Computed values

crystal	system	theory	remark	distance from the N solute to the nearest Si atom [Å]	distance from the N solute to the nearest Ni atom [Å]	net Bader charge of the N solute [e]	atomic volume of the N solute (Voronoi) [Å³]
interstitial N at the metastable form of the coincidence interface of Si-terminated NiSi2(111) with N-terminated TiN(111)	minimum-energy site, areal solute density 1/0.88 nm⁻², commensurate 7:12 surface cells, θ = 10.9°, ε(TiN) = -2.8%, -2.8%	r2SCAN	an idealized interface, with no sites tried inside the TiN; the clean interface may be only metastable	1.66	2.01	-2.12	11.0